compound, symmetry, case, theory, remark, result
V2Te3, R-3, -, HISS, not the ground state, DOS within ~0.4 eV of EF 0.296 states/eV per atom; spin polarization near EF 37.61 %; highest spin moment of any atom 2.720 μ_B
HgCd4SeTe4, P1, "Cu substituting for Cd (CuCd) (site 4 of 4), 1 in 12", HSE06, -, calculated max. energy gap near EF 0.845 eV; calculated energy separation between the highest filled and lowest empty states 0.000 eV